Computed values

formula  space group  case  functional  result  measured
matlockite-type bismuth oxide bromide  -  -  DSH  calculated Eg 3.56 eV  band gap = 2.8 eV (matlockite (PbFCl type), approximate)
scandium lutetium telluride (ScLuTe3)  Cmc2_1  -  r2SCAN+D3(BJ)  lowest q = 0 optical phonon frequency ν_opt (minus sign if imaginary) 40.84 cm^-1  -
Hf-Nb-Mo compound HfNbMo6  P4/mmm  -  HSE06  calculated Eg 0.00 eV  -
AlInGa4P2As4  C222  -  PET-OMat-S+D3(BJ) (machine-learned potential)  incompressibility 69 GPa  -
barium strontium telluride (BaSr2Te3)  P-3m1  -  PET-OMAD-S (machine-learned potential)  C44 26.99 GPa; Poisson's ratio (Voigt–Reuss–Hill average) 0.260; isotropic aggregate VP 3.364 km/s; transverse acoustic velocity vT in polycrystalline form 1.916 km/s; elastic-constant Debye temperature TD 188.8 K  -
Ta3C2As  P6_3/mmc  -  r2SCAN  mean atomic volume 13.0 Å³/atom  -
AgLu2AsSe2  I-4m2  on the lattice of AgIn2AsSe2  LC-ωPBE  calculated smallest valence-to-conduction band gap at the same k-point 7.202 eV  -
yttrium lanthanum silicide (YLaSi2)  Amm2  fixed CaLaSi2 cell  PBEsol  electrical resistivity at 300 K 45.3 μΩ·cm  -